CaMgAl (P-62m), (10-10) surface, 13.5 Å film by SG4 (remark: doubtful: it includes the strain energy of another functional's geometry) => surface energy 1.00 J/m2